| Crystal | Space group | System | Theory | Result |
|---|---|---|---|---|
| ordered Ta0.75Nb0.25 | No. 63 | +1.12% shear strain between [001] and [100] | PET-MAD-S 1.6 (machine-learned potential) | strain energy Es 0.255 meV/atom; shear stress 0.376 GPa |
| NiCu3O6 | No. 65 | - | HSE06 | magnetic moment 0.5 μB per atom |